{"compound": "KTlInF7", "space_group": "Amm2, #38", "method": "vdW-DF2", "mean electron mass [m_e]": 0.46}
{"compound": "Ag2GaBO4", "space_group": "I-4, #82", "method": "HSE03", "mean electron mass [m_e]": 0.34}
{"compound": "ordered SrSi0.75Ge0.25F", "space_group": "Pm, #6", "method": "r²SCAN", "mean electron mass [m_e]": 0.29}
{"compound": "CoCl3", "space_group": "C2/m, #12", "method": "GLLB-SC", "mean electron mass [m_e]": 2.02}
{"compound": "BaBi2O4", "space_group": "R-3m", "system": "sheet, 1 layer", "method": "r²SCAN+D3(BJ)", "mean electron mass [m_e]": 1.95}
{"compound": "ordered Cd0.2Zn0.8Se0.2Te0.8", "space_group": "R3m, #160", "method": "r²SCAN", "mean electron mass [m_e]": 0.13}
{"compound": "Y2VAsO8", "space_group": "I-4m2, #119", "method": "vdW-DF-cx", "mean electron mass [m_e]": 2.09}
{"compound": "Cs2Tl3I2Br3", "space_group": "C2/m, #12", "method": "r²SCAN", "mean electron mass [m_e]": 0.89}